Simulation summary

According to PBE0-D3(BJ)//ωB97X-D3(BJ), the electron-induced dipolar dissociation of gaseous TiCl(NH3) into Cl⁻ and Ti(NH3)⁺ (remark: not checked against measurements; a ground state's spin is unsure) has a reaction threshold energy from thermochemistry at 0 K of 6.60 eV.
At the scalar-relativistic r2SCAN level, an isolated pair of neutral Zn and Ge atoms (lowest electronic state found, classical scattering by the repulsive part of the potential, by centre-of-mass energy) (remark: not checked against measurements) shows a σm at 100 eV of 3.64 Å², a σm at 300 eV of 2.33 Å², a σm at 1000 eV of 1.27 Å² and a σm at 3000 eV of 0.646 Å².
According to vdW-DF2, atomic H adsorbed on Pt(111), with a quarter layer of O in fcc hollows (2×2) (surface coverage 0.94 /nm²) has a shortest bond from adsorbate H to surface Pt of 1.57 Å.
According to ωB97X-D3(BJ), the gas-phase reaction Ru(cyclo[CHCHCHCHN])(EtCp) + Si(OH)(NH2)3 → Ru(cyclo[CHCHCHCHN])(OSi(NH2)3) + EtCpH (second reactant: a molecular model of a silanol on nitride; surface modeled: silicon nitride; EtCpH: 1-ethylcyclopentadiene) (remark: the new group bends back onto the metal, which a surface may not allow) has a Ru-O distance (new bond, first product) of 1.99 Å, a MBO of the newly formed Ru–O bond in product 1 of 0.62 and a charge on Ru in the first product from Hirshfeld population analysis of 0.35 e.
At the optB88-vdW//rev-vdW-DF2 level, the reaction Ta(CH3O)(NH3)* → Ta(NH3)* + CH3O* on N-terminated ε-TaN(10-11) (remark: this method puts whole depositions too far uphill) shows a reaction energy with each species adsorbed separately of 0.07 eV.
At the rev-vdW-DF2 level, a Cp adlayer on silicon-terminated Mo5Si3(110) (supercell area of 1.01 nm²) shows a work function for an areal density of 1.0 adsorbates per nm² of 4.56 eV, a Δq_Bader per adsorbate (mean, negative for electron gain) at 1.0 nm⁻² of -1.37 e, a work function for an areal density of 2.0 adsorbates per nm² of 4.38 eV, a Δq_Bader per adsorbate (mean, negative for electron gain) at 2.0 nm⁻² of -1.39 e, a work function for an areal density of 3.0 adsorbates per nm² of 4.33 eV and a Δq_Bader per adsorbate (mean, negative for electron gain) at 3.0 nm⁻² of -1.09 e.
According to harmonic transition-state theory on r2SCAN+rVV10//rev-vdW-DF2, Cu(111): cyclo[C(O)CH2CHCHCHCHCH2CH]* → cyclo[C(O)CH2CHCHCHCHCHCH]* + H* (remark: the same calculation in rev-vdW-DF2 missed its lab check on barriers) has a lg(k_fwd/s⁻¹) at 200 °C of 4.4, a lg(k_fwd/s⁻¹) at 300 °C of 6.0, a lg(k_fwd/s⁻¹) at 400 °C of 7.1 and a lg(k_rev/s⁻¹) at 300 °C, site-normalised, unit coverages of 4.2.
At the r2SCAN ΔSCF on HSE06 geometries level, a Si atom (bonded to 1 N at 1.63 Å, 1 O at 1.64 Å, 1 Ge at 2.37 Å and 1 Si at 2.39 Å; bonded to the added N; 0.8 Å into the Si0.5Ge0.5 from the interface) at an O vacancy with added N (charge -1; 0.1 Å into the Si0.5Ge0.5 from the interface) in a stack of SiO2/Si0.5Ge0.5(001) stack with the Si0.5Ge0.5 coherently strained to silicon (remark: atoms' shifts narrowly missed their lab check; one small model of the interface; the alloy is an ordered stand-in; includes a wider rearrangement of the stack; atoms move off their sites; the frozen core made Si's shifts 12% too large in test molecules) shows a Si 2p core-level shift relative to the same atom in the defect-free structure of -1.44 eV.
At the ωB97M-V/SMD//B3LYP-D4 level, the first intermediate in the aqueous cleavage of the Si-N bond of Si(CH3)(NH2)2-NHSiH3 (a cluster model of SiCN) by F⁻ (3 further explicit waters, etchant at 1 mol/L, associative path; at this point: adduct) shows a Wiberg bond index of the Si–N bond to the leaving group of 0.73, an IAO net charge q(Si) of the central atom of 1.66 e, a q_IAO(leaving N) of -1.17 e and a Si-F Wiberg bond order (new bond) of 0.31.
According to LDA on r2SCAN+rVV10 geometries, a shorted capacitor of tetragonal (P4mm) PbTiO3 (001) between Ir-ended IrAl(001) electrodes (17 cation planes thick, ending in TiO2, CsCl-type IrAl strained to fit the film, abrupt single-domain model) (remark: not checked against measurements; the electrode is strained by up to 8.3%; carriers spilled into the film in r2SCAN+rVV10, so barriers and fields reflect a pinned band edge, not the interface) has an Ez in the film (+z along the out-of-plane polarization) of -2.3 MV/cm.
According to HSE06-D3//r2SCAN+rVV10, NF3 adsorbed on bare AlN(10-10) (coverage 1.08 per nm², reacted: split into N (on N) and 3 × F (on Al), 3 F-N bonds opened) (remark: not checked against measurements; other products may be lower) has a reactive chemisorption energy, gas-phase reference (negative = exothermic) of -10.61 eV.
According to DFT-r2SCAN, a Ge dangling-bond site (backing atoms Ge, Ge, O) with incorporated fluorine in the vicinity of the interface of Al2O3 with (001)-oriented Ge (distance from interface 2 0.2 Å, within Ge, underside (001) face adjoining Al2O3) (remark: one site in one model; shallow levels aren't counted; a lower structure may be missing) has a thermodynamically stable charge state across the entire band gap of Ge of 0.00 e.